r²SCAN predicts that nitrogen solute at the Σ9 (114)[11̄0] coincidence-site-lattice symmetric tilt boundary in bcc molybdenum (1 solute atom per 0.84 nm²) (remark: not checked against measurements) has a ΔE_FS, interstitial solute from bulk Mo to the cleaved surface, solute not relocated after cleavage (negative if bound) of -2.27 eV.